{"compound": "wurtzite GaN", "space_group": "P63mc", "system": "In on Ga's site next to a vacancy of N, charge 0, spin 1/2, about Cs symmetry, nucleus: N with 4 Ga at 1.93 to 1.95 Å, 1.95 Å from the atom with the most spin", "method": "hybrid DFT (HSE06)", "principal ¹⁴N hyperfine value (smallest in size) [MHz]": 32.8, "principal ¹⁴N hyperfine value (middle in size) [MHz]": 32.9, "principal ¹⁴N hyperfine value (largest in size) [MHz]": 44.6, "core-polarization part of the isotropic ¹⁴N hyperfine coupling [MHz]": -3.39}
{"compound": "wurtzite AlN", "system": "N vacancy paired with Al-site Li (V_N–Li_Al), charge 0, spin 1/2, about Cs symmetry, nucleus: N with 4 Al at 1.84 to 1.93 Å, 3.14 Å from the atom with the most spin, mean of 2 alike", "method": "hybrid DFT (HSE06)", "principal ¹⁴N hyperfine value (smallest in size) [MHz]": 3.73, "principal ¹⁴N hyperfine value (middle in size) [MHz]": 3.77, "principal ¹⁴N hyperfine value (largest in size) [MHz]": 7.89, "core-polarization part of the isotropic ¹⁴N hyperfine coupling [MHz]": -1.20}
{"compound": "baddeleyite (ZrO2)", "system": "O-site N paired with O-site N (N_O–N_O), charge +1, spin 1/2, on the O site with 3 Zr at a mean 2.09 Å and the O site with 3 Zr at a mean 2.09 Å, about C1 symmetry, nucleus: N with 1 N at 1.35 Å and 3 Zr at 2.21 to 2.22 Å, part of the defect, 1.35 Å from the atom with the most spin", "method": "hybrid DFT (HSE06)", "principal ¹⁴N hyperfine value (smallest in size) [MHz]": -9.46, "principal ¹⁴N hyperfine value (middle in size) [MHz]": -10.3, "principal ¹⁴N hyperfine value (largest in size) [MHz]": 29.3, "core-polarization part of the isotropic ¹⁴N hyperfine coupling [MHz]": -12.6}
{"compound": "ZrHfO4", "space_group": "Pc", "system": "Hf-site W paired with O-site N (W_Hf–N_O), polar orthorhombic phase, Hf and Zr in alternate (001) planes, charge 0, spin 1/2, on the O site with 2 Hf and 1 Zr at a mean 2.11 Å, about C1 symmetry, nucleus: N with 1 W at 1.77 Å, 1 Hf at 2.26 Å and 1 Zr at 2.33 Å, part of the defect, 1.77 Å from the atom with the most spin", "method": "hybrid DFT (HSE06)", "principal ¹⁴N hyperfine value (smallest in size) [MHz]": -0.92, "principal ¹⁴N hyperfine value (middle in size) [MHz]": -4.24, "principal ¹⁴N hyperfine value (largest in size) [MHz]": -7.00, "core-polarization part of the isotropic ¹⁴N hyperfine coupling [MHz]": 3.35}